DFT-LDA gives MgCdHg3S5 in R3m a volume of 24 Å³ per atom.

MACE-MPA-0 (machine-learned potential) gives KScTe$_{2}$ (potassium scandium telluride) in P6$_{3}$/mmc a formation energy of -1.3 eV per atom.

LAK predicts that NaLi3TiS4 in P-43m has a volume of 23 Å³ per atom.

hybrid DFT (HSE06) predicts that AlBP$_{2}$ in P3m1 (uniaxially strained by +1% along [1-100]) has a calculated smallest direct gap of 2.006 eV.